{"compound": "AgCu2SbS4", "space_group": "#121", "method": "optB86b-vdW", "net magnetization [μB/atom]": 0.00}
{"compound": "MgMo2O4", "space_group": "#227", "method": "r²SCAN", "net magnetization [μB/atom]": 0.00}